Computed values

The (0001) surface plane of trigonal CO2 [P3_121, trigonal] (slab thickness = 7.7 Å) was studied in MACE-MPA-0 (machine-learned potential), where its surface energy σ equals -1.00 J/m2.
Within LDA+U, the (100) surface plane of Th2S3-type Ti2O3 (slab thickness = 3.9 Å) (remark: doubtful: it includes the strain energy of another functional's geometry) is found to have a surface energy σ of 1.80 J/m2.
Within GGA-PBE, the (001) surface plane of monoclinic BaNi2As2 [C2/m, monoclinic] (slab thickness = 3.9 Å) (remark: doubtful: it includes the strain energy of another functional's geometry) is found to have a surface energy σ of 0.60 J/m2.
The (11-20) surface plane of rhombohedral ordered In0.5Al0.5Sb [R3m, rhombohedral] (slab thickness = 11.2 Å) was studied in LDA (remark: doubtful: it includes the strain energy of another functional's geometry), where its surface energy σ equals 0.59 J/m2.
The (001) surface plane of tetragonal ZrNi4As2 [P4_2/mnm, tetragonal] (slab thickness = 3.7 Å) was studied in GGA-PBEsol, where its surface energy σ equals 1.74 J/m2.
The (010) surface plane of orthorhombic Ta5NbC3N3 [Amm2, orthorhombic] (slab thickness = 9.1 Å) was studied in r²SCAN, where its surface energy σ equals 3.37 J/m2.
Within LDA, the (11-20) surface plane of trigonal LaYO3 [P-3m1, trigonal] (slab thickness = 7.5 Å) is found to have a surface energy σ of 1.28 J/m2.
The (110) surface of B2 NiAl [Pm-3m] (8.1 Å film) was studied in optB86b-vdW (remark: doubtful: it includes the strain energy of another functional's geometry), where its surface energy σ equals 1.82 J/m2.
The (001) surface plane of orthorhombic CsI3 [Pnma, orthorhombic] (slab thickness = 10.1 Å) was studied in r²SCAN, where its surface energy σ equals 0.09 J/m2.
The (100) surface of Co2C [Pnnm] (10.8 Å film) was studied in PET-OMat-S (machine-learned potential), where its surface energy σ equals 2.25 J/m2.
Within optB88-vdW, the (11-20) surface of SrHfSbBi [R3m] (8.5 Å film) (remark: doubtful: it includes the strain energy of another functional's geometry) is found to have a surface energy σ of 0.78 J/m2.
Within SevenNet-l3i5 (machine-learned potential), the (11-20) surface plane of trigonal MgMnMo2N4 [P-3m1, trigonal] (slab thickness = 4.3 Å) is found to have a surface energy σ of 1.80 J/m2.
Within GGA-PBE, the (001) surface of rock-salt InN [Fm-3m] (9.4 Å film) is found to have a surface energy σ of 0.74 J/m2.
Within PET-MAD-S 1.6 (machine-learned potential), the (10-10) surface of hexagonal Pd2Ge [P-62m] (17.4 Å film) is found to have a surface energy σ of 1.39 J/m2.
Within PW91, the (100) surface plane of tetragonal FeCl2 [P4_2/mnm, tetragonal] (slab thickness = 14.9 Å) (remark: not the ground state; doubtful: it includes the strain energy of another functional's geometry) is found to have a surface energy σ of 0.01 J/m2.
The (110) surface plane of cubic TiCo [Pm-3m, cubic] (slab thickness = 12.5 Å) was studied in LDA (remark: doubtful: it includes the strain energy of another functional's geometry), where its surface energy σ equals 2.26 J/m2.